Simulation summary

amorphous In-Zn oxide (In:Zn = 1:2), O atom (neighbours Zn at 1.97 Å (which has 4 O), Zn at 1.98 Å (4 O), Zn at 2.00 Å (4 O), Zn at 2.02 Å (4 O)), defect-free, quenched sample 1, 1 eV broadening, energy scale calibrated to ZnO's measured peak; r²SCAN with half a core hole (remark: such values missed their lab check; a learned potential made the glass); O K-edge absorption onset at a cross section of 0.25 Mb 532.10 eV; center of gravity of the O K-edge absorption from 528 to 548 eV 538.48 eV; energy of the sole O K-edge XANES peak 536.9 eV
In-Ga-Zn oxide (amorphous, 2:1:3 metal atomic ratio), mean spectrum of 8 random O atoms, quenched, defect-free, sample ID 3, 1 eV broadening applied, energy calibrant: measured ZnO peak; r²SCAN with a full core hole (remark: such values missed their lab check; a learned potential made the glass); O K-edge absorption onset at a cross section of 0.25 Mb 532.20 eV; center of gravity of the O K-edge absorption from 528 to 548 eV 538.59 eV; location of the 1st of 2 maxima in the O K-edge absorption cross-section 534.1 eV; hν at the 2nd of 2 O K-edge absorption maxima 537.6 eV
amorphous InGaZnO4 quenched at 270 K/ps, O atom (neighbours Zn at 2.07 Å (which has 4 O), In at 2.12 Å (6 O), In at 2.15 Å (6 O), In at 2.17 Å (5 O)), quenched, defect-free, sample ID 5, 1 eV broadening applied, energy calibrant: measured ZnO peak; r²SCAN with a full core hole (remark: such values missed their lab check; a learned potential made the glass); O K-edge absorption onset at a cross section of 0.25 Mb 531.80 eV; center of gravity of the O K-edge absorption from 528 to 548 eV 538.32 eV; location of the 1st of 3 maxima in the O K-edge absorption cross-section 533.7 eV; hν at the 2nd of 3 O K-edge absorption maxima 537.2 eV; O K-edge XAS peak energy E_peak (3rd of 3) 539.9 eV
amorphous gallium zinc oxide with an atomic Ga:Zn ratio of 1:1, O atom (neighbours Ga at 1.92 Å (which has 4 O), Ga at 1.92 Å (4 O), Zn at 2.04 Å (5 O), Zn at 2.08 Å (4 O)), quenched, defect-free, sample ID 3, 1 eV broadening applied, energy calibrant: measured ZnO peak; LAK with a full core hole on r²SCAN geometries (remark: such values missed their lab check; a learned potential made the glass); O K-edge absorption onset at a cross section of 0.25 Mb 533.16 eV; center of gravity of the O K-edge absorption from 528 to 548 eV 538.56 eV; location of the 1st of 2 maxima in the O K-edge absorption cross-section 534.8 eV; hν at the 2nd of 2 O K-edge absorption maxima 537.6 eV
In-Ga-Zn oxide (amorphous, 2:3:1 metal atomic ratio), O atom (neighbours Ga at 1.85 Å (which has 4 O), Ga at 1.86 Å (4 O), In at 2.13 Å (5 O); 3.92 Å from the defect) at an O vacancy (charge 0; the missing O was bonded to 1 In and 3 Ga; nearest metals In at 1.8 Å, Ga at 2.0 Å, Ga at 2.3 Å, Ga at 2.3 Å and Zn at 3.5 Å), broadening = 1 eV, energy calibrated to expt. ZnO peak; r²SCAN with half a core hole (remark: such values missed their lab check; a learned potential made the glass); O K-edge absorption onset at a cross section of 0.25 Mb 532.70 eV; center of gravity of the O K-edge absorption from 528 to 548 eV 538.93 eV; location of the 1st of 2 maxima in the O K-edge absorption cross-section 536.8 eV; hν at the 2nd of 2 O K-edge absorption maxima 538.3 eV